Computed values

PtAg2Cu4 (I4/mmm, #139) | MACE-MPA-0 (machine-learned potential) | Voigt–Reuss–Hill shear modulus: 40.40 GPa | aggregate Young's modulus Y (VRH): 108.1 GPa | elastic modulus C11: 175.9 GPa | elastic modulus C12: 60.62 GPa | elastic modulus C13: 98.73 GPa | elastic modulus C33: 131.1 GPa
Zn2LaPtGa (I4mm) | PET-MAD-S 1.6 (machine-learned potential) | E_f: -0.7 eV per atom
wurtzite InN (P63mc), +3% uniaxial strain along [1-100] | PBEsol+D3 | strain-induced change in total energy: 5.817 meV atom⁻¹ | σ (uniaxial, tension positive): 4.102 GPa
Ni2AuCu (P4/mmm, #123) | PBEsol | magnetic moment: 0.2 μB/atom